Computed values

* CoAgCu(100) slab (#12), d_slab = 11.9 Å: PBEsol total magnetic moment per atom 0.57 Bohr magnetons per atom
* Nb4MnFe3 (#229): PBEsol total magnetic moment per atom 0.35 Bohr magnetons per atom
* LiFePb2O6, (010)-cut slab, approximately 8 Å thick, indexed in the ordered unit cell, with Hf on the outermost Pb sites: LDA total magnetic moment per atom 0.25 Bohr magnetons per atom
* EuS2 (Immm): SOGGA total magnetic moment per atom 2.00 Bohr magnetons per atom
* Mn12Si3Ge (Pm-3m): PBEsol (remark: doubtful) total magnetic moment per atom 0.26 Bohr magnetons per atom
* MoO2 (Fm-3m): PBEsol total magnetic moment per atom 0.67 Bohr magnetons per atom
* Fe5Ir4 (#139): r2SCAN total magnetic moment per atom 1.68 Bohr magnetons per atom
* NbV4Mn5 (P4/mmm), (110) surface, 4.1 Å film: r2SCAN (remark: doubtful) total magnetic moment per atom 0.47 Bohr magnetons per atom
* CrBr2(001) slab (#136), d_slab = 9.4 Å: vdW-DF2 total magnetic moment per atom 1.33 Bohr magnetons per atom
* Ni3Cu (Imm2), (100) surface, 6.1 Å film: r2SCAN total magnetic moment per atom 0.53 Bohr magnetons per atom
* KMnF3, (100)-cut slab, thickness ≈ 9 Å: HSE12 (remark: not the ground state) total magnetic moment per atom 1.00 Bohr magnetons per atom
* Mn4FeNi5 (C2/m), (110) surface, 7.7 Å film: GAM total magnetic moment per atom 2.24 Bohr magnetons per atom
* Sr2FeO3(001) slab (#71), d_slab = 12.4 Å: HSE06 total magnetic moment per atom 0.67 Bohr magnetons per atom
* CaMnCl4 (#10), 2D form, 1L: r2SCAN total magnetic moment per atom 0.83 Bohr magnetons per atom
* CoPt2Ni(100) slab (#139), d_slab = 7.5 Å: PBEsol total magnetic moment per atom 0.84 Bohr magnetons per atom
* Ir2RhCo3(11-20) slab (#156), d_slab = 7.9 Å: r2SCAN total magnetic moment per atom 1.10 Bohr magnetons per atom
* UBiTe (P4/nmm), (001) surface, 8.9 Å film: HSE06 total magnetic moment per atom 0.98 Bohr magnetons per atom
* PdV2Te6 (C2/m), sheet, 1 layer: r2SCAN+D3(BJ) total magnetic moment per atom 0.32 Bohr magnetons per atom
* TiCr3Te8 (R-3m), sheet, 2 layers: HSE06 total magnetic moment per atom 0.65 Bohr magnetons per atom
* NbMnRu2 (#12): r2SCAN total magnetic moment per atom 1.00 Bohr magnetons per atom
* FePt8(100) slab (#139), d_slab = 8.3 Å: PBEsol total magnetic moment per atom 0.54 Bohr magnetons per atom
* Nb5Fe (#12): HSE12s total magnetic moment per atom 0.19 Bohr magnetons per atom
* V2Ni3 (Cmcm), (001) surface, 4.1 Å film: PBEsol total magnetic moment per atom 0.17 Bohr magnetons per atom
* Cu4MnSe4 (I-42m), (001) surface, 5.6 Å film: r2SCAN total magnetic moment per atom 0.33 Bohr magnetons per atom
* Rh6CoPt2(100) slab (#12), d_slab = 5.4 Å: PBEsol total magnetic moment per atom 0.43 Bohr magnetons per atom
* FeCo6Ga5(010) slab (#65), d_slab = 12.1 Å: PBEsol total magnetic moment per atom 0.46 Bohr magnetons per atom
* D019 Fe3Ga(10-10) slab, d_slab = 8.8 Å: HSEsol total magnetic moment per atom 2.05 Bohr magnetons per atom
* Ca2CoMoO6 (#87): PBEsol total magnetic moment per atom 0.30 Bohr magnetons per atom
* NpS2(001) slab (#129), d_slab = 7.5 Å: r2SCAN total magnetic moment per atom 1.26 Bohr magnetons per atom
* RhCo (#99): PBEsol total magnetic moment per atom 0.90 Bohr magnetons per atom
* MnPt2Ni9, (0001) film, about 12 Å thick ({111} on the underlying cubic axes): r2SCAN total magnetic moment per atom 0.99 Bohr magnetons per atom
* CrCo3Rh5 (#44): r2SCAN (remark: doubtful: the cells may be in different spin or electronic states, so their differences needn't come from the stated change) total magnetic moment per atom 1.00 Bohr magnetons per atom